Co2TiSb (Fm-3m): calculated and measured properties

### Net moment
| source | value | notes |
|---|---|---|
| experiment | 0.405 μB | saturation moment per atom, low temperature compared to Tc, SQUID magnetometry |
| r²SCAN | 0.75 μB/atom | calculated |